DFT results

- wurtzite GaN [P63mc], In on Ga's site next to interstitial H, charge +1: r²SCAN Q_N (Bader, single atom at r = 0.6 Å from the defect centre) -1.60 e, average net Bader charge of 2 gallium atoms at a distance of 2.2 Å from the defect centre 1.60 e, Q_Ga (Bader, single atom at r = 2.3 Å from the defect centre) 1.61 e, average net Bader charge of 3 nitrogen atoms at a distance of 3.0 Å from the defect centre -1.59 e, Q_N (Bader, single atom at r = 3.1 Å from the defect centre) -1.62 e, average net Bader charge of 3 nitrogen atoms at a distance of 3.2 Å from the defect centre -1.61 e
- α-cristobalite SiO2(101) surface with 4.9 single silanol groups per nm², O atom (in C3H9O5Si; bonded to O and Si) of the adsorbed product of the step O-SiMe(OMe)2* + O3 → O-Si(OMe)2(OOOMe)* (earlier: SiMe(OMe)3 binds at O-H and loses OMe as MeOH), surface coverage 0.61 nm⁻²: HSE06 ΔSCF on r²SCAN+rVV10 geometries (remark: not checked against measurements; the product may have lower forms; less sure, as electrons probably drifted into a level that the hole pulls down) O 1s binding energy shift relative to O bonded to O in gas-phase O3 -3.19 eV
- polar o-HfO2 with 6.25% of the cations replaced by Ti, +2% biaxial strain relative to the polar phase's (001) plane, lowest-energy orientation for this phase, one Hf30Ti2O64 SQS cell: r²SCAN+rVV10 mean Bader net atomic charge on titanium 2.36 e, mean Bader net atomic charge on hafnium 2.73 e, mean Bader net atomic charge on oxygen -1.35 e
- interstitial H in amorphous In-Si oxide (In:Si = 14:1): r²SCAN (remark: a learned potential made the glass; not checked against measurements; leaves out levels buried in the valence band; some of its traps are shallow in r2SCAN, and may ionise in a larger cell) site-to-site standard deviation of the filled KS defect state, q = -1, hydroxyl plus two trapped electrons 0.28 eV
- aqueous conversion of [TeO2F2]²⁻ (seesaw, singlet) to [TeOF2(OH)2]²⁻ (square pyramidal, singlet), atom balance closed with H2O(liq): LC-ωPBE-D3(BJ)/SMD//B3LYP-D4 with no outer waters (remark: not checked against measurements) standard Gibbs energy change at 25 °C 27.8 kJ mol⁻¹
- Ta2N [P-31m], bromine trapped by the tantalum vacancy, Br coordinated by 7 Ta and 4 N, vacancy formation energy included, Br from HBr releasing H2, removed Ta referenced to elemental Ta: PBEsol on rescaled r²SCAN geometries (remark: not checked against measurements) heat of solution without zero-point correction 4.64 eV, energy of dissolution (r2SCAN ZPVE included) 4.65 eV
- P substituting for Ru at the coincidence interface of RuAl(110) with O-terminated α-quartz SiO2(0001), one solute atom per 1.26 nm², matched at 10:6 surface cells, rotated by 0°, SiO2 strained by 1.1% and -1%: PBEsol (remark: the same calculation in r2SCAN missed its lab check; an idealized interface, with no sites tried inside the SiO2; the partner has distorted; the interface was relaxed in a higher electronic state; the conductor would break within itself first; the fracture surfaces are metastable; the bare oxygen-rich face may have a lower form) Rice-Wang change in work of separation per solute atom, solute on the RuAl fracture surface (negative if embrittling) 0.19 eV
- baddeleyite (ZrO2), Si-vacancy pair (Si_Zr–V_O), charge +1, spin 1/2, on the O site with 3 Zr at a mean 2.09 Å, about C1 symmetry, nucleus: Zr with 6 O at 2.03 to 2.29 Å, with the most spin: HSE06 (remark: hardly checked against measurements for such a metal; this charge is never the stable one; much of the isotropic part may be the PAW potential's error; the isotropic part is numerically unsure by about 3 MHz; the orbital term is left out, and may be large; the isotropic part lacks core polarization) zirconium-91 principal hyperfine coupling (smallest in magnitude) -98.1 MHz, intermediate-magnitude principal value of the ⁹¹Zr hyperfine tensor -108 MHz, ⁹¹Zr principal hyperfine coupling constant of largest magnitude -151 MHz
- 4H-SiC, B-Si pair (B_C–Si_C), 4H polytype, charge +1, on the C site with 4 Si at 1.89 Å, atom: C with 4 Si at 1.89 to 1.91 Å, 3.3 Å from the defect: HSE06 ΔSCF on r²SCAN geometries (remark: such values missed their lab check) ΔE_B(C 1s) relative to the same site in the perfect lattice 0.52 eV, C 1s core-level binding energy shift relative to the average over C sites in the perfect crystal 0.55 eV
- gas-phase conversion of WH2(CH3)4 to WH3(CH3)3 via protonolysis by H2 with release of CH4: PBE0-D3(BJ)//ωB97X-D3(BJ) (remark: the same calculation in ωB97M-V missed its lab check on transition metals' reaction enthalpies) ΔH of reaction at 298 K -76.1 kJ mol⁻¹
- isolated slab with 8 metal-atom layers built from bulk ferroelectric Pca21 Hf0.5Zr0.5O2 in the (011) orientation, c as the polar axis, Hf and Zr alternating plane by plane, each face of the 37 Å² slab cell carrying 1 × (NH instead of O): r²SCAN+rVV10 (remark: not checked against measurements; it may have no barrier to the lower form; only metastable) mean Bader charge of the cations in cation layer 7 from the face the polarization points toward 2.62 e, mean Bader charge of the cations in cation layer 8 from the face the polarization points toward 2.58 e
- Ta diffusion along the (11-23)[1-100] symmetric tilt grain boundary in hcp Ru: RPBE (remark: the same calculation in r2SCAN missed its lab check; may depend on the cell's width) Q = E_f + E_m along [1-100] (E_f = 0 if no defect must form) 3.04 eV, Q = E_f + E_m along [11-2-2] (E_f = 0 if no defect must form) 3.04 eV, activation energy in the easiest direction minus the bulk value -1.71 eV, Q_gb,min − Q_bulk + E_seg -2.51 eV
- aqueous cleavage of the Si-O bond of Si(OH)3-OC2H5 (a cluster model of deposited SiO2) by water, extra explicit H2O: 3, medium: pure water, mechanism: associative: r²SCAN-D4/SMD//B3LYP-D4 (remark: this method missed its lab check) overall free-energy barrier ΔG‡ (25 °C, largest climb from the reactants or any earlier minimum) 80.3 kJ mol⁻¹, log10 of the Eyring rate constant per bond (s⁻¹) in pure water at 25 °C -1.3
- the reaction O3* → O2* + O* on Rh(211) precovered with 5.6 Cl per nm², 1.07 nm² cell: r²SCAN+rVV10//rev-vdW-DF2 (remark: the same calculation in rev-vdW-DF2 missed its lab check on clean surfaces' barriers; no saddle, as the path falls straight to the products; the slab's lower magnetic state isn't used; a reactant or product has no intact minimum) maximum energy along the proposed reaction path, relative to the gas-phase reactant -3.09 eV
- rutile GeO2, Cr substituting for Ge, charge -1, spin 3/2, about D2h symmetry, nucleus: Cr with 6 O at 1.94 to 1.97 Å, part of the defect and with the most spin: PBEsol on HSE06 geometries (remark: transition-metal guests' couplings missed their lab check; the orbital term is left out, and may be large) isotropic ⁵³Cr hyperfine coupling constant 27.2 MHz, anisotropic hyperfine constant b of ⁵³Cr (A∥ = a + 2b) 1.04 MHz
- monoclinic Ga2O3, Ni substituting for Ga, octahedral Ga site, +1 charge state, free-carrier scattering neglected, directionally averaged: HSE06 (partly with r²SCAN force constants) + T-matrix and Boltzmann transport (remark: the same calculation in r2SCAN missed its lab check on dopants that give free carriers; the defect's scattering is probably a little low; the change in the bonds probably reaches beyond the atoms calculated) n_defect for a 10% reduction in κ_L at 300 K 1.9e+20 per cm³
- cubic Y2O3, Al-O pair (Al_Y–O_i), charge +1, spin 1/2, on the Y site with 6 O at a mean 2.28 Å, about C1 symmetry, nucleus: Y with 6 O at 2.22 to 2.36 Å, 2.32 Å from the atom with the most spin: DD-PBE0 on HSE06 geometries (remark: this charge is never the stable one) integrated spin magnetization in the atom's Voronoi volume -0.007 electrons
- bare a-InGaZnO4, surface In atom (bonded to 3 O, and to N of the adsorbate; 1.0 Å below the adsorbate-free surface's top heavy atom) beside the adsorbed product of the step Hf(NMe2)3* → Hf(NMe2)2* + NMe2* (earlier: Hf(NMe2)4 dissociates at its bond to NMe2), surface coverage 0.86 nm⁻²: r²SCAN+rVV10 (remark: one small patch, and a learned potential made the glass; the product may have lower forms) In-O bond length (min) 2.01 Å, maximum In–O bond length 2.08 Å, d(In–N_ads) 2.24 Å
- rocksalt-structured AlN with 25% of its cation sites taken by Mg and 8.33% by W, σ = 0, single SQS configuration, Al32Mg12W4N48: HSE06 on r²SCAN+rVV10 geometries (remark: not checked against measurements) valence band top measured from that of the wurtzite phase, using anion alignment -0.61 eV, conduction band minimum relative to that of the wurtzite phase, anion-aligned -0.17 eV
- reaction Al(CH3CH(CH2)CH3)(Me-amd)* → Al(Me-amd)* + CH3CH(CH2)CH3* on Al-terminated Ni2Al3(10-11), Me-amd: N,N'-dimethylacetamidinate: rev-vdW-DF2 transition-state Al–C bond length for the bond being broken 2.43 Å, rigid-slab imaginary frequency at the first-order saddle point, given as a positive number 532 cm-1, ZPE difference between transition state and initial state -0.06 eV
- the reaction Ir(MeCp)(cod)* + O* → Ir(cyclo[C(CH2)CHCHCHCH])(cod)* + OH* on Ir(211) precovered with 7.7 O per nm², 1.82 nm² cell, cod: 1,5-cyclooctadiene: optB88-vdW//rev-vdW-DF2 (remark: the same calculation in rev-vdW-DF2 missed its lab check on clean surfaces' barriers; it binds differently on the clean surface; the clean surface's cell may differ in width) coverage-induced shift of the transition-state energy from its clean-surface value, both relative to the gas phase 2.54 eV
- the reaction BH3* → BH2* + H* on Mo(110) precovered with 6.2 I per nm², 1.12 nm² cell: optB88-vdW//rev-vdW-DF2 (remark: the same calculation in rev-vdW-DF2 missed its lab check on clean surfaces' barriers) intrinsic activation energy of the surface step, from the adsorbed reactant 0.23 eV, activation energy of the reverse reaction from the separately adsorbed products 0.55 eV, coverage-induced shift of the transition-state energy from its clean-surface value, both relative to the gas phase 0.78 eV
- In-Ga-Zn oxide (amorphous, 1:1:2 metal atomic ratio), O atom (bonded to 1 In and 3 Zn at 1.93 to 2.14 Å), sample 7, generated by quenching, no defect introduced: r²SCAN (remark: such values missed their lab check; a learned potential made the glass) C_Q(¹⁷O) 3.22 MHz, η_Q 0.62
- OsAl [Pm-3m], vacancy-mediated migration of Mo, Mo_Os + V_Os start, lowest-energy pair with Mo on the Al site, rich limits from the elemental phases or spontaneous vacancy formation, competing phases ignored: RPBE on r²SCAN geometries (remark: the same calculation in r2SCAN missed its lab check; an upper bound; diffusion in real samples may be far faster) E_a for diffusion, equilibrium c_v, Os-rich 3.78 eV, E_a for diffusion, equilibrium c_v, Al-rich 3.06 eV
- H-terminated Ge(111) (one H per surface Ge atom), band of the Ge-H stretch of GeH bonded to three Ge (4 modes per cell) at the reacting site after the step Ge-H* + MoO2Cl2 → Ge-MoO2Cl* + HCl, lateral cell size 1.2 nm²: PBEsol (remark: the product may have lower forms) average interatomic distance in the bonds that stretch 1.549 Å
- amorphous In-Ga-Zn oxide (In:Ga:Zn = 1:2:1), O atom (neighbours Ga at 1.86 Å (which has 4 O), Ga at 1.88 Å (4 O), Zn at 1.90 Å (3 O); 2.85 Å from the defect) at an O vacancy (charge +2; the missing O was bonded to 1 In, 1 Ga and 2 Zn; nearest metals Ga at 2.5 Å, In at 2.6 Å, Zn at 2.6 Å, Zn at 3.4 Å and Ga at 3.5 Å), 1 eV broadening, energy scale calibrated to ZnO's measured peak: r²SCAN with half a core hole (remark: such values missed their lab check; a learned potential made the glass) leading-edge position of the O K-edge XAS at σ_abs = 0.25 Mb 532.54 eV, intensity-weighted mean energy of the O K-edge absorption (528–548 eV) 539.20 eV, photon energy of the 1st of 3 absorption maxima at the oxygen K edge 534.5 eV, O K-edge absorption peak energy (2nd of 3 peaks) 537.4 eV, hν at O K-edge XAS peak 3 of 3 542.3 eV
- Pca2₁ Hf0.5Zr0.5O2 with 3.12% Sr on cation sites, compensated by vacancies on 1.56% of O sites, 0% biaxial strain relative to the polar phase's (111) plane, lowest-energy orientation for this phase, one Zr16Hf15SrO63 SQS cell: r²SCAN (remark: not checked against measurements) smallest of the three pseudocubic lattice parameters 5.060 Å, median of the three pseudocubic lattice parameters 5.102 Å, largest of the three pseudocubic cell lengths 5.275 Å
- acid–base equilibrium [Cr(C5H7O2)(H2O)4]²⁺ ⇌ H⁺ + [Cr(C5H7O2)(OH)(H2O)3]⁺ in aqueous medium, ligand, in any protonation state: acetylacetonate: PBE0-D3(BJ)/SMD//B3LYP-D4 with 12 explicit outer waters (remark: the same calculation in ωB97M-V/SMD missed its lab check; the method's mean absolute error on like measurements is 2.2 log units) pKa (25 °C) 3.2
- 2H-MoSe2 (space group P63/mmc) with Br replacing 1% of the Se atoms (3.2×10²⁰ cm⁻³), layered bulk, neutral dopants in a periodic supercell, undoped r2SCAN+rVV10 lattice parameters, without SOC: LAK on r²SCAN+rVV10 geometries (remark: not checked against measurements; its carriers are neither clearly free nor bound; the conduction band edge is ill-defined) doping-induced conduction band edge shift ΔE_c for the lowest split level (majority spin) -0.114 eV, spectral weight (lowest level of the split CB edge, majority spin) 43 %, change in energy on doping of the second-lowest component of the split majority-spin conduction band edge 0.004 eV, spectral weight of the second-lowest level into which the conduction band edge splits, majority spin 43 %
- In-Ga-Zn oxide (amorphous, 10:1:1 metal atomic ratio), O atom (bonded to 3 In; 3.04 Å from the defect) at an O vacancy (charge +2; the missing O was bonded to 4 In; nearest metals In at 2.3 Å, In at 2.5 Å, In at 2.5 Å, In at 3.1 Å and In at 3.6 Å): HSE06 on r²SCAN geometries (remark: such values missed their lab check; a learned potential made the glass) C_Q(¹⁷O) 4.90 MHz
- CoSi2 [Fm-3m], interstitial In atom: PBEsol on r²SCAN geometries (remark: not checked against measurements; it pushes an atom of Si off its site) E_sol(In) vs. bulk In 3.17 eV
- aqueous oxidation of the Si-Si bond of SiF3-SiH2BH3⁻ (a cluster model of boron-doped silicon) by peracetic acid, multistep oxidation in 1 M etchant with 3 extra explicit solvent waters: r²SCAN-D4/SMD//B3LYP-D4 (remark: this method missed its lab check) G(reactant complex) − G(separated reactants) at 25 °C 19.5 kJ mol⁻¹, relative Gibbs energy of the intermediate adduct (25 °C, separated reactants taken as zero) 35.2 kJ mol⁻¹, Gibbs energy at 25 °C of the second activated complex (formation of Si–O, scission of Si–Si and O–O, transfer of hydrogen) taking the separated reactants as zero 22.0 kJ mol⁻¹, Gibbs free energy of the product complex relative to the separated reactants at 25 °C -493.5 kJ mol⁻¹